When Np2H2SeS in P-3m1 is calculated with r2SCAN shifted to the HSE06 gap, the refractive index at long wavelengths is 2.91, the electronic permittivity is 8.48, the refractive index at 589 nm is 2.78, the birefringence at long wavelengths is 0.027, the birefringence at 589 nm is 1.065 and the onset of direct absorption at 1 per μm is 1.38 eV.
When SnCO3 (stannous carbonate) in Pnma is calculated with r2SCAN shifted to the HSE06 gap, the refractive index at long wavelengths is 1.97, the electronic permittivity is 3.86, the refractive index at 589 nm is 2.03, the birefringence at long wavelengths is 0.179, the birefringence at 589 nm is 0.177 and the Abbe number is 20.
When Li2O4Rb2Si in P-1 is calculated with r2SCAN shifted to the HSE06 gap, the refractive index at long wavelengths is 1.61, the electronic permittivity is 2.59, the refractive index at 589 nm is 1.62, the birefringence at long wavelengths is 0.018, the birefringence at 589 nm is 0.019 and the Abbe number is 62.
When CdO6SrTi2 in C2/c is calculated with r2SCAN shifted to the HSE06 gap, the refractive index at long wavelengths is 1.92, the electronic permittivity is 3.68, the refractive index at 589 nm is 1.96, the birefringence at long wavelengths is 0.055, the birefringence at 589 nm is 0.059 and the Abbe number is 29.
When Cs4Fe2S5 in P-1 is calculated with r2SCAN+rVV10 shifted to the HSE06 gap, the refractive index at long wavelengths is 2.08, the electronic permittivity is 4.32, the refractive index at 589 nm is 2.22, the birefringence at long wavelengths is 0.191, the birefringence at 589 nm is 0.262 and the onset of direct absorption at 1 per μm is 2.59 eV.
We ran r2SCAN+U shifted to the HSE06 gap on O7Si2V2 in P-1 and found that its refractive index at long wavelengths is 1.85, its electronic permittivity is 3.41, its refractive index at 589 nm is 1.88, its birefringence at long wavelengths is 0.149, its birefringence at 589 nm is 0.170 and its Abbe number is 30.
When CaLaNO in P4/mmm is calculated with r2SCAN shifted to the HSE06 gap, the refractive index at long wavelengths is 2.35, the electronic permittivity is 5.52, the refractive index at 589 nm is 2.47, the birefringence at long wavelengths is 0.149, the birefringence at 589 nm is 0.340 and the onset of direct absorption at 1 per μm is 1.46 eV.
When As2FeK2O8 in P-3 is calculated with r2SCAN+U shifted to the HSE06 gap, the refractive index at long wavelengths is 2.01, the electronic permittivity is 4.05, the refractive index at 589 nm is 2.57, the birefringence at long wavelengths is 0.357, the birefringence at 589 nm is 1.442 and the onset of direct absorption at 1 per μm is 1.67 eV.
We ran r2SCAN+rVV10 shifted to the HSE06 gap on Mg4ZnO4(OH)2 in P-3m1 and found that its refractive index at long wavelengths is 1.70, its electronic permittivity is 2.89, its refractive index at 589 nm is 1.72, its birefringence at long wavelengths is 0.015, its birefringence at 589 nm is 0.014 and its Abbe number is 58.
We ran r2SCAN+U shifted to the HSE06 gap on NbO8V3 in Cm and found that its refractive index at long wavelengths is 2.32, its electronic permittivity is 5.38, its refractive index at 589 nm is 2.59, its birefringence at long wavelengths is 0.329, its birefringence at 589 nm is 0.646 and its onset of direct absorption at 1 per μm is 2.28 eV.
We ran r2SCAN shifted to the HSE06 gap on GaMo3S6 in Imm2 and found that its refractive index at long wavelengths is 3.31, its electronic permittivity is 11.0, its refractive index at 589 nm is 3.99, its birefringence at long wavelengths is 0.033, its birefringence at 589 nm is 0.120 and its onset of direct absorption at 1 per μm is 1.93 eV.
We ran r2SCAN+rVV10 shifted to the HSE06 gap on CHKN2 in P212121 and found that its refractive index at long wavelengths is 1.66, its electronic permittivity is 2.77, its refractive index at 589 nm is 1.69, its birefringence at long wavelengths is 0.084, its birefringence at 589 nm is 0.090 and its Abbe number is 40.
When Nb4O15Sr5 in P-3m1 is calculated with r2SCAN shifted to the HSE06 gap, the refractive index at long wavelengths is 2.10, the electronic permittivity is 4.40, the refractive index at 589 nm is 2.15, the birefringence at long wavelengths is 0.093, the birefringence at 589 nm is 0.102 and the Abbe number is 27.
We ran r2SCAN+U+rVV10 shifted to the HSE06 gap on RbCrSn2Cl8 in P-1 and found that its refractive index at long wavelengths is 1.95, its electronic permittivity is 3.79, its refractive index at 589 nm is 2.01, its birefringence at long wavelengths is 0.074, its birefringence at 589 nm is 0.086 and its Abbe number is 20.
When TlSbTe2 (thallium antimony ditelluride) in R-3m is calculated with r2SCAN+rVV10 shifted to the HSE06 gap, the refractive index at long wavelengths is 5.46, the electronic permittivity is 29.8, the refractive index at 589 nm is 5.90, the birefringence at long wavelengths is 0.096, the birefringence at 589 nm is 0.096 and the onset of direct absorption at 1 per μm is 0.78 eV.
We ran r2SCAN shifted to the HSE06 gap on InLiO4Sn in Imma and found that its refractive index at long wavelengths is 1.84, its electronic permittivity is 3.38, its refractive index at 589 nm is 1.87, its birefringence at long wavelengths is 0.015, its birefringence at 589 nm is 0.016 and its Abbe number is 36.
When C5H5NS in P21/c is calculated with r2SCAN+rVV10 shifted to the HSE06 gap, the refractive index at long wavelengths is 1.98, the electronic permittivity is 3.94, the refractive index at 589 nm is 2.11, the birefringence at long wavelengths is 0.521, the birefringence at 589 nm is 0.648 and the Abbe number is 9.4.
When Se3TeZn4 in R3m is calculated with r2SCAN+rVV10 shifted to the HSE06 gap, the refractive index at long wavelengths is 2.56, the electronic permittivity is 6.54, the refractive index at 589 nm is 2.75, the birefringence at long wavelengths is 0.004, the birefringence at 589 nm is 0.082 and the onset of direct absorption at 1 per μm is 2.20 eV.
When Ca2PaN3 in Immm is calculated with r2SCAN shifted to the HSE06 gap, the refractive index at long wavelengths is 2.52, the electronic permittivity is 6.36, the refractive index at 589 nm is 2.70, the birefringence at long wavelengths is 0.207, the birefringence at 589 nm is 0.271 and the onset of direct absorption at 1 per μm is 2.78 eV.
When CaF6FeTl2 in I4/mmm is calculated with r2SCAN+U shifted to the HSE06 gap, the refractive index at long wavelengths is 1.76, the electronic permittivity is 3.10, the refractive index at 589 nm is 1.80, the birefringence at long wavelengths is 0.004, the birefringence at 589 nm is 0.004 and the onset of direct absorption at 1 per μm is 5.14 eV.
When Na2Si3O7·H2O in P21/c is calculated with r2SCAN shifted to the HSE06 gap, the refractive index at long wavelengths is 1.49, the electronic permittivity is 2.21, the refractive index at 589 nm is 1.50, the birefringence at long wavelengths is 0.019, the birefringence at 589 nm is 0.019 and the Abbe number is 76.
When CoMnO4 in Pmc21 is calculated with r2SCAN+U+rVV10 shifted to the HSE06 gap, the refractive index at long wavelengths is 2.67, the electronic permittivity is 7.12, the refractive index at 589 nm is 2.92, the birefringence at long wavelengths is 0.582, the birefringence at 589 nm is 0.696 and the onset of direct absorption at 1 per μm is 2.79 eV.
We ran r2SCAN+rVV10 shifted to the HSE06 gap on Ag2Br6SnSr in R-3 and found that its refractive index at long wavelengths is 2.08, its electronic permittivity is 4.35, its refractive index at 589 nm is 2.18, its birefringence at long wavelengths is 0.037, its birefringence at 589 nm is 0.043 and its Abbe number is 14.
We ran r2SCAN shifted to the HSE06 gap + spin-orbit coupling on Fr2NaSbF6 in Fm-3m and found that its refractive index at long wavelengths is 1.67, its electronic permittivity is 2.77, its refractive index at 589 nm is 1.69, its Abbe number is 35, its onset of direct absorption at 1 per μm is 5.51 eV and its calculated onset above band gap is 0.37 eV.
We ran r2SCAN+rVV10 shifted to the HSE06 gap on YPSe4 in P-1 and found that its refractive index at long wavelengths is 2.53, its electronic permittivity is 6.40, its refractive index at 589 nm is 2.76, its birefringence at long wavelengths is 0.202, its birefringence at 589 nm is 0.250 and its onset of direct absorption at 1 per μm is 2.45 eV.
When FGaO in P41212 is calculated with r2SCAN shifted to the HSE06 gap, the refractive index at long wavelengths is 1.66, the electronic permittivity is 2.75, the refractive index at 589 nm is 1.67, the birefringence at long wavelengths is 0.048, the birefringence at 589 nm is 0.049 and the Abbe number is 60.
We ran r2SCAN+rVV10 shifted to the HSE06 gap on Cs2MoS4 in Pnma and found that its refractive index at long wavelengths is 2.25, its electronic permittivity is 5.07, its refractive index at 589 nm is 2.51, its birefringence at long wavelengths is 0.018, its birefringence at 589 nm is 0.040 and its onset of direct absorption at 1 per μm is 2.63 eV.
When Mn2Na2Se6Ti in C2/m is calculated with r2SCAN shifted to the HSE06 gap, the refractive index at long wavelengths is 3.67, the electronic permittivity is 13.5, the refractive index at 589 nm is 2.86, the birefringence at long wavelengths is 1.554, the birefringence at 589 nm is 0.848 and the onset of direct absorption at 1 per μm is 0.78 eV.
We ran r2SCAN shifted to the HSE06 gap on Al2(SeO4)3 in R-3 and found that its refractive index at long wavelengths is 1.68, its electronic permittivity is 2.83, its refractive index at 589 nm is 1.70, its birefringence at long wavelengths is 0.002, its birefringence at 589 nm is 0.002 and its Abbe number is 54.
When Ca3V10O25 in P1 is calculated with r2SCAN+U shifted to the HSE06 gap, the refractive index at long wavelengths is 2.34, the electronic permittivity is 5.49, the refractive index at 589 nm is 2.80, the birefringence at long wavelengths is 0.274, the birefringence at 589 nm is 1.602 and the onset of direct absorption at 1 per μm is 1.72 eV.
We ran r2SCAN shifted to the HSE06 gap on K2O12Te3V in R-3m and found that its refractive index at long wavelengths is 1.91, its electronic permittivity is 3.66, its refractive index at 589 nm is 1.98, its birefringence at long wavelengths is 0.138, its birefringence at 589 nm is 0.187 and its onset of direct absorption at 1 per μm is 2.74 eV.
We ran r2SCAN+rVV10 shifted to the HSE06 gap on RaHI in P4/nmm and found that its refractive index at long wavelengths is 2.02, its electronic permittivity is 4.09, its refractive index at 589 nm is 2.08, its birefringence at long wavelengths is 0.004, its birefringence at 589 nm is 0.002 and its Abbe number is 24.